formula & space group & case & theory & remark & result \\
\hline
Zn$_{2}$AuPt$_{5}$ & Pbam & recoil-free γ-ray resonance absorption by gold-197 & DFT-r2SCAN & - & nuclear quadrupole splitting of Au -1.34 mm/s; principal component of the electric field gradient at the gold site -12.6 ×10²¹ V/m²; EFG asymmetry parameter η at the Au site 0.17 \\
Cs3BaTc2O8 & P-3m1 & - & DFT-r2SCAN & - & spin wave stiffness D 61 meV Å²; exchange stiffness parameter 0.24 pJ/m \\
TaNiGe & Pnma & neutral Ge vacancy, Ge-rich & DFT-r2SCAN & ends as Ni on Ge's site, 4.4 Å from a vacancy of Ni & change in total magnetization 0.0 Bohr magnetons \\
VTiSe$_{4}$ & P2/m & - & r2SCAN + spin-orbit coupling & - & MCA constant 0.24 MJ/m³; magnetocrystalline anisotropy (MCA) 0.19 meV per magnetic atom \\
CdCu$_{2}$GeTe$_{2}$Se$_{2}$ & Fmm2 & - & GW (G0W0@HSE06) & - & theoretical minimum direct band gap 0.86 eV \\
IrNiCo$_{2}$ & P2/m & - & r2SCAN + spin-orbit coupling & - & MCA constant 4.87 MJ/m³; magnetocrystalline anisotropy (MCA) 0.48 meV per magnetic atom; anisotropy field B$_{a}$ 9.8 T; dimensionless magnetic hardness (κ) 1.98; BH_max limit 310 kJ/m³ \\
interface between Ta and Ga$_{2}$AsSb(001) & - & - & r2SCAN with HSE06 band edges & this method failed a lab check: a barrier's change between two contacts on one III–V crystal; this method failed a lab check: a barrier's change between two nitrides or other such compounds on Si or Ge & n-type SBH 0.22 eV; p-type SBH 0.19 eV \\
luzonite-type In$_{0.25}$Ga$_{0.75}$N & - & Mg replacing In, in equilibrium with the host's decomposition products & r2SCAN with HSE06 band edges & further charges may be stable & defect formation energy at mid-gap 0.85 eV \\
a-TaO (atomic ratio Ta:O = 28.6:71.4) & - & Ag interstitial, site-to-site average & DFT-HSE06 & this method failed its lab check; a learned potential made the glass & (2+/+) charge transition level above the VBM 0.99 eV; (2+/+) charge transition level below the CBM 3.89 eV \\
chlorine on an interstitial interface site of a TiSi(001) film on Si(111) & - & at a coverage of 1.95 × 10¹⁴ atoms cm⁻² & DFT-HSE06 & another sort of site lies lower; the contact is strongly strained; an idealized interface; the same calculation in r2SCAN failed its lab check & energy of an interstitial in bulk Si relative to the main interface site 0.95 eV; energy of an interstitial at the interface relative to the main interface site 0.00 eV; E(Si site, 1st atomic layer of TiSi) − E(main interface site) -1.04 eV; relative energy of an interstitial in the bulk of TiSi (main interface site as zero) 2.00 eV \\
ZnPd$_{6}$Ni$_{2}$ & Fmmm & - & r2SCAN + spin-orbit coupling & - & Ni orbital moment for magnetization along the c axis 0.085 Bohr magnetons \\
Ga$_{2}$AuIrLa & P4/nmm & recoil-free γ-ray resonance absorption by gold-197 & DFT-r2SCAN & - & nuclear quadrupole splitting of Au 0.14 mm/s; principal component of the electric field gradient at the gold site 1.28 ×10²¹ V/m²; EFG asymmetry parameter η at the Au site 0.00 \\